Crystal  System  Functional  Remark  Isotropic HFCC for ¹³C [MHz]  b(¹³C) (where A∥ = a + 2b) [MHz]
4H-CSi  carbon-site oxygen paired with a missing silicon atom, 4H polytype, charge +1, spin 3/2, on the hexagonal site of C and the quasi-cubic site of Si, about Cs symmetry, nucleus: C with 4 Si at 1.86 to 1.95 Å, 3.12 Å from the atom with the most spin  r2SCAN on HSE06 geometries  a state with opposed spins is lower; not HSE06's ground state; in a test radical the isotropic part was over 25% off the all-electron value  12.2  -0.96